Computed values

Compound, Space group, System, Theory, Remark, Specific surface energy [J/m^2]
Bi2CuCs5, R-3m, "(10-10) face, 5.6 Å thick layer", PET-MAD-S 1.6 (machine-learned potential), -, 0.20
NbY4N5, I4, "(110) face, 5.3 Å thick layer", DFT (r2SCAN), -, 1.84
Ni3SrGe2, P63/mmc, "(10-10) face, 10.4 Å thick layer", DFT (PBEsol), -, 1.74
ordered CaS0.8Se0.2, C2/m, "(010) face, 8.0 Å thick layer", DFT (PBEsol), -, 0.95
AgPtRu2, R3m, "(11-20) face, 6.8 Å thick layer", DFT (PBEsol), -, 2.46
GaAgMg2Ba, I4mm, "(100) face, 7.0 Å thick layer", DFT (r2SCAN), -, 0.78
Al5Ag4, P-1, "(001) face, 13.5 Å thick layer", hybrid DFT (HSE06), doubtful: it includes the strain energy of another functional's geometry, 0.68
CuPt2Hf, I4/mmm, "(100) face, 7.9 Å thick layer", DFT (r2SCAN), -, 2.41
Sr3MnN3, P63/m, "(0001) surface, 13.0 Å film", DFT (r2SCAN), doubtful, 0.67
NiCoV2Si2, R-3m, "(11-20) face, 7.6 Å thick layer", DFT (r2SCAN), -, 1.77
zinc tungstate (ZnWO4), P21/c, "(010) face, 11.7 Å thick layer", PET-OMat-S (machine-learned potential), -, 0.42
half-Heusler MnNiSb, F-43m, "(110) face, 8.2 Å thick layer", DFT (PBEsol), -, 1.44
Ru2MgGe2, I4/mmm, "(100) face, 4.2 Å thick layer", DFT (r2SCAN), -, 1.69
BeRbI3, C2/m, "(001) face, 12.0 Å thick layer", DFT (r2SCAN), -, 0.05
KEuPdO3, C2/m, "(100) surface, 6.3 Å film", DFT (r2SCAN), doubtful: it includes the strain energy of another functional's geometry, 0.63
PbCs2Cl2Br2, I4/mmm, "(100) face, 11.2 Å thick layer", DFT (r2SCAN), -, 0.12
InScSr, P4/nmm, "(100) face, 4.9 Å thick layer", DFT (r2SCAN), -, 0.84
SrPt3Si2, P63/mmc, "(10-10) surface, 10.9 Å film", SCAN+rVV10, doubtful: it includes the strain energy of another functional's geometry, 1.88
WRuO4, Cmmm, "(100) surface, 10.2 Å film", DFT (PBEsol), -, 1.70
RbClF, I4/mmm, "(110) face, 8.4 Å thick layer", MS-PBEl, doubtful: it includes the strain energy of another functional's geometry, 0.07
IrHf2Si2, P4/mbm, "(100) face, 6.2 Å thick layer", DFT (LDA), doubtful: it includes the strain energy of another functional's geometry, 2.47
Al2AgAu2Ca, P-3m1, "(10-10) face, 7.7 Å thick layer", SevenNet-0 (machine-learned potential), -, 1.03
CsCuSe, Cmcm, "(100) surface, 5.4 Å film", hybrid DFT (HSE06), -, 0.17
NiCoRu2, R-3m, "(11-20) face, 6.5 Å thick layer", DFT (PBEsol), -, 2.95
manganese aluminum (MnAl), Pm-3m, "(110) face, 10.3 Å thick layer", DFT (PBEsol), -, 2.03
MoW2Ta, Imm2, "(010) face, 11.2 Å thick layer", MACE-MPA-0 (machine-learned potential), -, 3.09
La3GeN, P4/mbm, "(100) face, 3.5 Å thick layer", hybrid DFT (HSE06), doubtful: it includes the strain energy of another functional's geometry, 0.87
GaScMg, P63/mmc, "(10-10) face, 8.2 Å thick layer", r2SCAN+SOC, -, 1.66
Sn2Ge3Se2Te3, R3m, "(11-20) face, 6.3 Å thick layer", MACE-MPA-0 (machine-learned potential), -, 0.31
Pt5Ti3, P4/mmm, "(110) face, 11.7 Å thick layer", r2SCAN+SOC, doubtful: it includes the strain energy of another functional's geometry, 1.62
TlK2Br3, Immm, "(001) face, 7.0 Å thick layer", DFT (LDA), doubtful: it includes the strain energy of another functional's geometry, 0.29
Y6BSe3S2, C2/m, "(010) face, 11.7 Å thick layer", DFT (r2SCAN), -, 0.97